## near-interface V_P, fully strained (pseudomorphic) In0.5Ga0.5P on GaAs(001), 0.7 Å into the In0.5Ga0.5P from interface 1, at a site bonded to 3 Ga + 1 In
HSE06 hybrid DFT results
remark: one site in one model; one charge is only metastable; this method missed its lab check
transition level above valence band of In0.5Ga0.5P (+3/+1): 0.06 eV
transition level below conduction band of In0.5Ga0.5P (+3/+1): 1.70 eV
transition level above valence band of GaAs (+2/+1): -0.48 eV
transition level below conduction band of GaAs (+2/+1): 1.73 eV
transition level above valence band of In0.5Ga0.5P (+2/+1): -0.13 eV
transition level below conduction band of In0.5Ga0.5P (+2/+1): 1.89 eV